DFT results

When a neutral vacant hafnium site (VHf) (site 2 of 2) in HfMo₂CrN₄ [No. 6] (supercell size: 32 atoms) is calculated with DFT-r2SCAN, the DOS near E_F (about ±0.4 eV) is 0.332 states/eV per atom, the spin polarisation in the vicinity of the Fermi level is 6.35 %, the total magnetic moment per cell is 0.152 μ_B and the largest atomic spin magnetic moment is 2.467 μ_B.
We ran DFT-PBEsol on CoCuAl₃ [No. 160] and found that its magnetic moment is 0.2 μB/atom.
When the (110) surface of Sc3In2Te6 [C2/m] (5.9 Å film) is calculated with DFT-PBEsol, the work function Φ is 4.6 eV.
When Cr₄Ru [No. 87] is calculated with OFR2, the DOS near E_F (about ±0.2 eV) is 1.126 states/eV per atom.
We ran TASK on a neutral vacant rubidium site (VRb) in Rb₂NaMnH₆ [No. 164] (supercell size: 60 atoms) (remark: doubtful: differences from other cells or methods may come from unequal k-meshes, smearings or other settings) and found that its largest atomic spin magnetic moment is 3.725 μ_B.
When a neutral vacant chlorine site (VCl) in Na₃InCl₆ [No. 148] (supercell size: 30 atoms) is calculated with PBEsol+D3(BJ), the total magnetic moment per cell is 1 μ_B and the largest atomic spin magnetic moment is 0.494 μ_B.
We ran DFT-PBEsol on Ti₂Si₂MoC₅ [No. 160] and found that its DOS near E_F (about ±0.4 eV) is 0.348 states/eV per atom.
When a (100)-oriented Na₂BaSiSe₄ surface [No. 121] (film thickness 3.7 Å) is calculated with HSE12s, the calculated smallest valence-to-conduction band gap at the same k-point is 2.639 eV.